DFT results

O atom elimination from WO2(NH2) upon gas-phase electron capture to leave the WO(NH2)⁻ anion was studied in CCSD(T)//ωB97X-D3(BJ) (remark: not checked against measurements; a ground state's spin is unsure), where its thermochemical threshold energy at 0 K equals 6.19 eV. the reaction YF(g) + e⁻ → Y⁺(g) + F⁻(g) + e⁻ was studied in ωB97M-V//ωB97X-D3(BJ) (remark: not checked against measurements; a ground state's spin is unsure; spin-contaminated), where its thermochemical threshold energy at 0 K equals 9.69 eV. the electron-induced loss of a singly charged fluorine cation from gas-phase FeOF2 leaving neutral FeOF and 2 free electrons was studied in B2GP-PLYP-D3(BJ)//ωB97X-D3(BJ) (remark: not checked against measurements; the double hybrid and the other functionals disagree; spin-contaminated; an electronic state is unsure; a ground state's spin is unsure), where its thermochemical threshold energy at 0 K equals 19.51 eV. Within ωB97M-V//ωB97X-D3(BJ), the gas-phase dissociative electron attachment e⁻ + ZrCpCl → ZrCp + Cl⁻ (remark: not checked against measurements; a ground state's spin is unsure) is found to have a thermochemical threshold energy at 0 K of 2.05 eV. gas-phase negative ion formation via e⁻ + ZrCl(OH)3 → Zr(OH)3 + Cl⁻ was studied in ωB97M-V//ωB97X-D3(BJ) (remark: not checked against measurements), where its thermochemical threshold energy at 0 K equals 1.57 eV. Within PBE0-D3(BJ)//ωB97X-D3(BJ), loss of neutral N2 on electron ionization of gas-phase Au(N2) to leave Au⁺ and 2 free electrons (remark: not checked against measurements) is found to have a thermochemical threshold energy at 0 K of 9.31 eV. Within r²SCAN-D4//ωB97X-D3(BJ), the gas-phase dissociative ionization e⁻ + GeMe4 → GeMe3⁺ + CH3 + 2 e⁻ (remark: not checked against measurements) is found to have a thermochemical threshold energy at 0 K of 9.53 eV. Within CCSD(T)//ωB97X-D3(BJ), the gas-phase ion-pair formation e⁻ + EtCHO → C2H5⁺ + HCO⁻ + e⁻ (parent molecule: propanal) (remark: not checked against measurements) is found to have a thermochemical threshold energy at 0 K of 11.31 eV. Within PBE0-D3(BJ)//ωB97X-D3(BJ), the EI fragmentation Mg(NH2)2 + e⁻ → [NH2]⁺ + Mg(NH2) + 2e⁻ (gas phase) (remark: not checked against measurements) is found to have a thermochemical threshold energy at 0 K of 14.48 eV. Within PBE0-D3(BJ)//ωB97X-D3(BJ), the gas-phase reaction e + CdF → Cd⁺ + F + 2e (remark: not checked against measurements) is found to have a thermochemical threshold energy at 0 K of 11.28 eV. Within B2GP-PLYP-D3(BJ)//ωB97X-D3(BJ), the gas-phase dissociative ionization e⁻ + AsH2(NHMe) → AsH2⁺ + NHMe + 2 e⁻ (remark: not checked against measurements) is found to have a thermochemical threshold energy at 0 K of 11.84 eV. Within ωB97M-V//ωB97X-D3(BJ), gas-phase negative ion formation via e⁻ + RhF6 → RhF5 + F⁻ (remark: not checked against measurements; far from the other functionals) is found to have a thermochemical threshold energy at 0 K of -1.74 eV. Within PBE0-D3(BJ)//ωB97X-D3(BJ), the gas-phase ion-pair formation e⁻ + C6H5I → C6H4I⁺ (SMILES Ic1[c]cccc1) + H⁻ + e⁻ (parent molecule: iodobenzene) (remark: not checked against measurements) is found to have a thermochemical threshold energy at 0 K of 12.44 eV. gas-phase negative ion formation via e⁻ + SeOCl → SeO + Cl⁻ was studied in ωB97M-V//ωB97X-D3(BJ) (remark: not checked against measurements), where its thermochemical threshold energy at 0 K equals -1.30 eV. the gas-phase dissociative electron attachment e⁻ + YCl2(OMe) → YCl(OMe) + Cl⁻ was studied in B2GP-PLYP-D3(BJ)//ωB97X-D3(BJ) (remark: not checked against measurements), where its thermochemical threshold energy at 0 K equals 1.73 eV. Within r²SCAN-D4//ωB97X-D3(BJ), the gas-phase dissociative ionization e⁻ + PMe2Ph → PMe2⁺ + Ph + 2 e⁻ (remark: not checked against measurements) is found to have a thermochemical threshold energy at 0 K of 11.31 eV. Within CCSD(T)//ωB97X-D3(BJ), the production of NH2⁻ plus SeBr by dissociative attachment of a free electron to vapor-phase SeBr(NH2) (remark: not checked against measurements) is found to have a thermochemical threshold energy at 0 K of 1.79 eV. Within B2GP-PLYP-D3(BJ)//ωB97X-D3(BJ), the gas-phase dissociative ionization e⁻ + Mo(EtCp)H2 → MoH2⁺ (rearranged) + EtCp + 2 e⁻ (remark: not checked against measurements) is found to have a thermochemical threshold energy at 0 K of 10.63 eV. Within B2GP-PLYP-D3(BJ)//ωB97X-D3(BJ), the gas-phase dissociative ionization e⁻ + SnMe3(GeH3) → SnMe3⁺ + GeH3 + 2 e⁻ (remark: not checked against measurements) is found to have a thermochemical threshold energy at 0 K of 9.16 eV. Within CCSD(T)//ωB97X-D3(BJ), gas-phase negative ion formation via e⁻ + CFI3 → CFI2 + I⁻ (remark: not checked against measurements) is found to have a thermochemical threshold energy at 0 K of -1.15 eV. Within B2GP-PLYP-D3(BJ)//ωB97X-D3(BJ), gas-phase negative ion formation via e⁻ + Hf(SiH3)Cl3 → Hf(SiH3)Cl2 + Cl⁻ (remark: not checked against measurements) is found to have a thermochemical threshold energy at 0 K of 1.96 eV. the gas-phase ion-pair formation e⁻ + Ta(NEt)H3 → Ta(NEt)H2⁺ + H⁻ + e⁻ was studied in ωB97M-V//ωB97X-D3(BJ) (remark: not checked against measurements), where its thermochemical threshold energy at 0 K equals 9.71 eV. the gas-phase ion-pair dissociation e⁻ + CHCl2Br → CHClBr⁺ + Cl⁻ + e⁻ was studied in PBE0-D3(BJ)//ωB97X-D3(BJ) (remark: not checked against measurements), where its thermochemical threshold energy at 0 K equals 7.79 eV. Within CCSD(T)//ωB97X-D3(BJ), the gas-phase dissociative ionization e⁻ + CH2OMe → CH3OCH⁺ + H + 2 e⁻ (parent molecule: methoxymethyl radical) (remark: not checked against measurements) is found to have a thermochemical threshold energy at 0 K of 11.65 eV. the gas-phase dissociative ionization e⁻ + BMe2(StBu) → BMe(StBu)⁺ + CH3 + 2 e⁻ was studied in PBE0-D3(BJ)//ωB97X-D3(BJ) (remark: not checked against measurements), where its thermochemical threshold energy at 0 K equals 10.10 eV. the gas-phase DI process e⁻ + SiCl(NCO) → 2e⁻ + SiCl⁺ + NCO was studied in B2GP-PLYP-D3(BJ)//ωB97X-D3(BJ) (remark: not checked against measurements), where its thermochemical threshold energy at 0 K equals 12.09 eV. the gas-phase dissociative electron attachment e⁻ + SnMe3(OMe) → SnMe2(OMe)⁻ + CH3 was studied in ωB97M-V//ωB97X-D3(BJ) (remark: not checked against measurements), where its thermochemical threshold energy at 0 K equals 1.00 eV. the gas-phase dissociative electron attachment e⁻ + Ni(CO)3(NCMe) → Ni(CO)3⁻ + MeCN (NCMe: acetonitrile) was studied in r²SCAN-D4//ωB97X-D3(BJ) (remark: not checked against measurements; the double hybrid and the other functionals disagree), where its thermochemical threshold energy at 0 K equals -0.65 eV. the gas-phase dissociative electron attachment e⁻ + Hf(vinyl)(OMe)3 → Hf(OMe)3 + C2H3⁻ was studied in B2GP-PLYP-D3(BJ)//ωB97X-D3(BJ) (remark: not checked against measurements), where its thermochemical threshold energy at 0 K equals 3.17 eV. the gas-phase dissociative electron attachment e⁻ + MoPhCl5 → MoCl5 + Ph⁻ was studied in PBE0-D3(BJ)//ωB97X-D3(BJ) (remark: not checked against measurements), where its thermochemical threshold energy at 0 K equals -0.18 eV. Within CCSD(T)//ωB97X-D3(BJ), the gas-phase dissociative ionization e⁻ + NH2OH → NH2 + OH⁺ + 2 e⁻ (parent molecule: hydroxylamine) is found to have a thermochemical threshold energy at 0 K of 15.54 eV. Within ωB97M-V//ωB97X-D3(BJ), the gas-phase electron-impact dissociative ionization e + RhH(CO)4 → Rh(CO)4⁺ + H + 2e (remark: not checked against measurements) is found to have a thermochemical threshold energy at 0 K of 9.32 eV.